DFT results

| Crystal | Space group | System | Method | Largest lasting moment of a d shell in the paramagnet [μB] | Largest instantaneous moment of a d shell [μB] | Mass enhancement of the quasiparticles |
|---|---|---|---|---|---|---|
| cubic InPdPtY | F$\bar{4}$3m, no. 216 | (110) slab, 4.7 Å slab | PBEsol+DMFT | 0.000 | 0.686 | 1.004 |